DFT results

[HSE06 with spin-orbit coupling where it matters, at 300 K] YInO2 [R3m]: density-of-states mass of the holes in HSE06 = 3.19 mₑ
[HSE06 with spin-orbit coupling where it matters, at 300 K] Ba4Sr4PbFe4Hf2O16Br6 [P2/m] (remark: without spin-orbit coupling): density-of-states mass of the holes in HSE06 = 2.48 mₑ
[HSE06 with spin-orbit coupling where it matters, at 300 K] CsSm5Te8 [C2/m] (remark: without spin-orbit coupling): density-of-states mass of the holes in HSE06 = 0.87 mₑ, density-of-states mass of the electrons in HSE06 = 0.72 mₑ
[HSE06 with spin-orbit coupling where it matters, at 300 K] HgVO3 [P-1], carriers: holes: density-of-states mass of the holes in HSE06 = 1.44 mₑ
[HSE06 with spin-orbit coupling where it matters, at 300 K] hafnium molybdate [P-3m1]: density-of-states mass of the holes in HSE06 = 13.10 mₑ
[hybrid DFT (HSE06)] TlPbF3 [R3m]: density-of-states mass of the holes in HSE06 = 1.99 mₑ, density-of-states mass of the electrons in HSE06 = 2.13 mₑ, complexity factor of the holes in HSE06 = 1.1, hole mass in HSE06, in the lightest direction = 1.83 mₑ, hole mass in HSE06, in the heaviest direction = 1.88 mₑ, least vertical distance from the holes' band to the next, near its edge, in HSE06 = 1.40 eV
[HSE06 with spin-orbit coupling where it matters, at 300 K] MgSi2C2 [P-6m2]: density-of-states mass of the holes in HSE06 = 2.80 mₑ
[HSE06 with spin-orbit coupling where it matters, at 300 K] thallium fluoride-I [P4/nmm]: density-of-states mass of the holes in HSE06 = 13.11 mₑ
[HSE06 with spin-orbit coupling where it matters, at 300 K] rock-salt lead telluride [Fm-3m]: density-of-states mass of the holes in HSE06 = 0.19 mₑ
[HSE06 with spin-orbit coupling where it matters, at 300 K] Hg3V2O6 [C2/m]: density-of-states mass of the holes in HSE06 = 1.81 mₑ
[HSE06 with spin-orbit coupling where it matters, at 300 K] Sr3PbO4 [R3m]: density-of-states mass of the holes in HSE06 = 0.63 mₑ
[HSE06 with spin-orbit coupling where it matters, at 300 K] PaNb3O10 [P6/mmm]: density-of-states mass of the holes in HSE06 = 3.60 mₑ
[HSE06 with spin-orbit coupling where it matters, at 300 K] LiCa2SbO [P4/mmm]: density-of-states mass of the holes in HSE06 = 0.27 mₑ, density-of-states mass of the electrons in HSE06 = 0.23 mₑ
[HSE06 with spin-orbit coupling where it matters, at 300 K] NaLiCa4Sb2O2 [P2/m]: density-of-states mass of the holes in HSE06 = 0.43 mₑ, density-of-states mass of the electrons in HSE06 = 0.47 mₑ
[HSE06 with spin-orbit coupling where it matters, at 300 K] GaGeAs2 [P-3m1], carriers: holes: density-of-states mass of the holes in HSE06 = 0.89 mₑ
[hybrid DFT (HSE06)] LiCdInP2 [P-4m2]: density-of-states mass of the holes in HSE06 = 0.58 mₑ, density-of-states mass of the electrons in HSE06 = 0.10 mₑ, complexity factor of the holes in HSE06 = 1.7, hole mass in HSE06, in the lightest direction = 0.37 mₑ, hole mass in HSE06, in the heaviest direction = 0.48 mₑ, least vertical distance from the holes' band to the next, near its edge, in HSE06 = 0.04 eV